the gas-phase dissociative electron attachment e⁻ + CF3C≡CH → CF2CCH⁻ + F, parent molecule: 3,3,3-trifluoropropyne / r²SCAN-D4//ωB97X-D3(BJ) (remark: not checked against measurements) / thermochemical reaction threshold ΔE(0 K) 3.70 eV
monoclinic HfO<sub>2</sub>, complex of a substitutional tin impurity at the hafnium site and an oxygen vacancy, on the O site with 3 Hf neighbours at a mean 2.08 Å, net spin 0 μB at charge 0 and 1 μB at charge -1 / r2SCAN / configuration-coordinate difference ΔQ between the q = 0 and q = -1 equilibrium geometries 3.10 amu^½ Å / largest single-atom relaxation between charge states 0 and -1 0.33 Å
low-density a-InGaZnO<sub>4</sub> (ρ = 4.75 g/cm³), O atom (bonded to 1 In and 2 Ga; 3.09 Å from the defect) at an O vacancy holding one H (charge -1; as H on metal; the missing O was bonded to 2 In and 1 Ga; nearest metals Ga at 1.9 Å, In at 2.0 Å, In at 2.2 Å, Zn at 3.3 Å and Zn at 3.4 Å) / r2SCAN (remark: such values missed their lab check; a learned potential made the glass; the structure isn't a minimum in HSE06; metals trap two of the electrons, and in HSE06 such forms are almost never as stable as charge +1) / ¹⁷O quadrupolar coupling constant C_Q 5.10 MHz / asymmetry parameter η of the electric field gradient tensor 0.50
Si, complex of aluminum on a lattice site and zinc on a lattice site, charge 0, spin 1/2, about Cs symmetry, nucleus: Si with 4 Si at 2.35 to 2.36 Å, 3.8 Å from the atom with the most spin, mean of 2 alike / HSE06 (remark: the cell is far too small for this state; the isotropic part lacks core polarization) / ²⁹Si isotropic hyperfine coupling constant -5.21 MHz / ²⁹Si anisotropic HFCC A<sub>aniso</sub> (A∥ = A<sub>iso</sub> + 2A_aniso) -3.79 MHz
gas-phase dissociative electron attachment e⁻ + RuCpMe(CO)2 → RuMe(CO)2⁻ + Cp / ωB97M-V//ωB97X-D3(BJ) (remark: not checked against measurements) / thermochemical reaction threshold ΔE(0 K) 2.43 eV
the reaction Pt(acac)2(g) + SiH3N(CH3)2(g) → PtSi(s) + 2 CH3C(O)CHCCH2(g) + CH3NCH2(g) + H2(g) + 2 H2O(g), acac: acetylacetonate / CCSD(T) with measured sublimation enthalpies and rev-vdW-DF2's formation energy of the solid / heat of reaction at 298 K (ΔH) 1.44 eV
HfO<sub>4</sub>Zr (P-1, no. 2), substitutional hydrogen impurity at the oxygen site, an ordered alloy, on the 2i site with 1 Hf + 2 Zr + 1 O neighbours at a mean 2.20 Å / DD-RSH-CAM / H–Zr nearest-neighbour bond length for charge +1 2.13 Å / distance of the H atom from the lattice site, charge +1 0.05 Å / H–Zr nearest-neighbour bond length for charge 0 2.11 Å / distance of the H atom from the lattice site, charge 0 0.11 Å / H–Hf nearest-neighbour bond length for charge -1 2.02 Å / distance of the H atom from the lattice site, charge -1 0.56 Å
threefold-coordinated Ga atom with one dangling bond and three N neighbours, near the interface between SiO<sub>2</sub> and the polar faces of GaN, 0.7 Å into the GaN from interface 1, the Ga face, (0001), of GaN against SiO2, total charge 0, reaction: Ga-H + H′2 → Ga-H′ + HH′ / r²SCAN+rVV10 (remark: one path at one site in one model; an end point may not be fully relaxed; more than one step, with one saddle converged; the path dips below its end; not checked against measurements) / reverse barrier 1.12 eV